AlLi<sub>13</sub>Si<sub>2</sub>Te<sub>4</sub> (P-4m2); r²SCAN+rVV10; mean atomic volume: 19.2 Å³ per atom
CuVO4 (C2/c); r²SCANh; mean atomic volume: 14.4 Å³ per atom